Q: What does DFT-r2SCAN give for Zr at the Σ5 (310)[001] symmetric tilt grain boundary in fcc Al (one solute atom per 1.01 nm²) (remark: this method missed its lab check; may depend on the cell's size)?
A: The min E_seg vs. substitutional solute in bulk Al (E_seg < 0: segregation favored) is -0.72 eV.

Task: estimate the TASK on r2SCAN geometries result for cubic ZnS:Br (F-43m) with Br_S on 3.12% of S sites, 8.0×10²⁰ cm⁻³ (periodic neutral impurities, r2SCAN lattice of the undoped host, spin-orbit coupling neglected) (remark: the same calculation in HSE06 missed its lab check; the Fermi level is uncertain; the sampled k-points may miss some valleys).
Answer: Fermi level position with respect to the valence band edge (EF − Ev) 4.616 eV and increase in the optical gap ΔEg,opt 0.920 eV

Task: estimate the transition-state theory on rev-vdW-DF2//r2SCAN+rVV10 result for the reaction NH2* → NH* + H* (ligand's decomposition on a metal; following NH3 → NH2* + H) on bare Ta(110) (1.23 nm² cell) (remark: not checked against measurements).
Answer: common logarithm of the reaction rate constant over the barrier (s⁻¹) at T = 100 °C 11.0, common logarithm of the reaction rate constant over the barrier (s⁻¹) at T = 200 °C 11.2, common logarithm of the reaction rate constant over the barrier (s⁻¹) at T = 300 °C 11.4 and common logarithm of the reaction rate constant over the barrier (s⁻¹) at T = 400 °C 11.5

Q: What does HSE06 on r2SCAN geometries give for hexagonal SiC (space group P6_3mc, no. 186) (6H, tensile loading ∥ [0001], uniaxial stress state) (remark: the same calculation in r2SCAN missed its lab check)?
A: The theoretical tensile strength (estimated at the strain of the r2SCAN stress peak) is 51.2 GPa.

Q: What does r2SCAN on HSE06 geometries give for the point defect Sb_Ga in zincblende GaP (charge -1, spin 1/2, about C3v symmetry, nucleus: P with 4 Ga at 2.36 to 2.37 Å, 6.65 Å from the atom with the most spin, mean of 3 alike) (remark: the isotropic part lacks core polarization)?
A: The A_iso(³¹P) is 33.2 MHz and the anisotropic part of the ³¹P hyperfine tensor, (A∥ − a_iso)/2 is 2.13 MHz.

Q: What does rev-vdW-DF2//r2SCAN+rVV10 give for the reaction O-SnCl3* + H2O → O-SnCl2(OH)* + HCl (co-reactant's ligand exchange; following O-H* + SnCl4 → O-SnCl3* + HCl; the grafted Sn is bonded to one O of the surface) on α-cristobalite SiO2(101) with a single-silanol surface concentration of 4.9 × 10¹⁴ cm⁻² (1.63 nm² surface cell) (remark: r2SCAN+rVV10 missed its lab check on barriers)?
A: The activation energy from the adsorbed state is 0.91 eV, the saddle-point energy relative to the reactant asymptote is -0.06 eV, the reverse activation barrier Ea,r with respect to the adsorbed products is 0.08 eV and the overall barrier for reaction and desorption, taken as the largest uphill energy difference from any earlier to any later state is 1.30 eV.

Task: estimate the HSE06-D3(BJ)//r2SCAN+rVV10 result for the reaction Te (adatom) + As (top layer) → Te (top layer) + As (adatom) (incorporation of an adatom) on bare AlAs(110) (1.36 nm² surface cell) (remark: not checked against measurements).
Answer: incorporation energy, negative if favourable 0.00 eV

Q: What does DFT-r2SCAN give for a-In-Sn-O (In:Sn = 5:1) containing an H_i defect (sample average, EF set to the CBM, μ = ½E(H2)) (remark: a learned potential made the glass; not checked against measurements)?
A: The formation energy at the most stable site in charge state +1 is -1.88 eV and the formation energy at the most stable site in charge state -1 (hydride only at charge -1) is 1.28 eV.